DFT results

When monoclinic Co2Mn3(001) (C2/c) (8.7-Å-thick slab) is calculated with optPBE-vdW (remark: doubtful), the electronic density of states near the Fermi level (within about 0.2 eV) is 1.371 states/eV per atom, the spin polarization near the Fermi level is -4.91 % and the maximum local spin moment is 3.204 μ_B.